BaTiO3 [Amm2] (+4.5% shear strain between [010] and [100]) was studied in revTPSS (remark: doubtful), where its harmonic mean of the directional hole effective masses equals 0.570 m_e, its strain-induced change in total energy equals 9.931 meV per atom and its tangential stress equals 5.572 GPa.
Within DFT-PBEsol, Cu3LiNaKP2 [R3m, #160] is found to have a harmonic mean of the directional hole effective masses of 0.192 m_e, a polycrystalline shear modulus in the Voigt-Reuss-Hill approximation of 21.39 GPa, an aggregate Young's modulus Y (VRH) of 53.83 GPa, a C11 of 71.09 GPa and a C12 of 30.98 GPa.